Compound & Symmetry & Case & Functional & Remark & Result \\
\hline
α-cristobalite SiO2(101) with 4.9 single silanols per nm² & - & band of the bend of OH bonded to Hf and Si (mixed with the Si-O stretch of OH bonded to Si; bend of OH bonded to Si; the higher in wavenumber of 2 such; 2 modes per cell) at the reacting site before the step Hf-O-H* + ZrCl4 → Hf-O-ZrCl3* + HCl (earlier: HfCl4 binds at O-H and loses Cl as HCl, then H2O replaces the grafted group's Cl with OH, releasing HCl (three times)), 1.6 nm² cell & GGA-PBEsol & not checked against measurements; rough, from few k-points & in-plane infrared intensity I$_{x}$ + I$_{y}$ per cell 360 km/mol \\
monoclinic ZrO$_{2}$ & P2$_{1}$/c & pair made of substitutional Ge on the Zr site and substitutional C on the O site (Ge$_{\mathrm{Zr}}$–C$_{\mathrm{O}}$), charge +4, at a 3-fold site of O, C1 symmetry, local vibrational mode: the 2nd highest of 3, mainly a stretch of O-C & RPBE at r²SCAN's lattice & its lab check passed, but had no case like this & ω$_{harm}$ 1377 cm-1 \\
tin-doped ZrO$_{2}$ in the polar Pca2_1 phase, Sn on 6.25% of cation sites & - & (111) film, ε$_{xx}$ = ε$_{yy}$ = -2%, single SQS cell (Zr$_{30}$Sn$_{2}$O$_{64}$) & r²SCAN+rVV10 & not checked against measurements & unit-cell edge length a 5.227 Å; lattice constant b 5.019 Å; c lattice parameter 5.047 Å \\
inward F diffusion at stepped Rh(211) & - & adsorbed fluorine at 5.6 atoms per nm² (4 per cell), only the most loosely bound atom leaving the adlayer, from its most favorable surface site to its most favorable site at most 2.15 Å below the surface & RPBE + harmonic transition-state theory on rescaled rev-vdW-DF2 geometries and vibrations & not checked against measurements; the saddle leads to a state with a displaced host atom & lg(k/s⁻¹) at 200 °C -33.7; lg(k/s⁻¹) at 300 °C -25.6; lg(k/s⁻¹) at 400 °C -20.0 \\